DFT results

Calculations on the (11$\bar{1}$) face of Ba1 Ni1 O8 S2 (space group C2/m) (top layer a half layer of BaO$_{2}$, then SO, from the bulk band edges) with r2SCAN+U yield a conduction band minimum below the vacuum level of 2.0 eV. With r²SCAN, we obtain for H in an interstitial position (H$_{\mathrm{i}}$) in zircon (ZrSiO$_{4}$) a metastable (+1/0) thermodynamic transition level above the valence band edge of 5.03 eV and a metastable (0/−1) thermodynamic transition level above the valence band edge of 2.67 eV. With HSE06, we obtain for the (110) face of O8 Pd1 S2 (space group C2/m) (top layer O, then O and S, from the bulk band edges) an ionization energy of 9.8 eV. With r2SCAN with HSE06 band edges, we obtain for a Ge-site vacancy (V$_{\mathrm{Ge}}$) in Ge2 Lu2 O7 (space group P$\bar{1}$) (2i site at (0.3, 0.33, 0.73), under the growth conditions most favorable for the defect) (remark: further charges may be stable) a defect formation energy with E$_{F}$ halfway between the VBM and CBM of 5.38 eV.